According to r2SCAN, Hᵢ in Mg₃Ga₆As₈ [P4̄2m, No. 111] has an E_bind (single H interstitial) of -1.29 eV, an effective volume of one added hydrogen atom of 12.0 Å3 and a M_tot(host cell + one H atom) − M_tot(host cell) of 0.00 μ_B.
According to r2SCAN, Th₇Co₄Ge₃Si₆ [P6̄, No. 174] has a mass density of 9.05 g/cm3, an energy above the lowest-energy combination of other phases of 68 meV atom⁻¹, a crystal binding energy relative to isolated atoms of 5.73 eV per atom and a D(EF) of 0.58 per eV per atom.
According to RPBE, a (111)-oriented NiIn₃ surface [P4₂/mnm, No. 136] (remark: relaxed again to a volume 8% larger than its try's) has an adsorption energy of atomic hydrogen at the GGA-RPBE level of 0.11 eV.
At the r2SCAN+rVV10 level, Rb2KNaCa4I12 [C2/m] shows a mean atomic volume of 44.6 Å3/atom.
According to r2SCAN, the (10-12) surface of SrGa12O19 [P63/mmc] has an ionisation energy of 5.33 eV.
At the HSE06 level, Bi₈Ge₆O₂₃(O₂) [P1, No. 1] shows a magnetic moment per atom of 0.00 Bohr magnetons per atom.
According to r2SCAN, a (0001)-oriented CsInO₂ surface [R3̄m, No. 166] has a surface energy γ of 0.30 J/m^2.
At the r2SCAN level, CuCo₂O₃ [Immm, No. 71] shows a ΔEf of -0.89 eV per atom.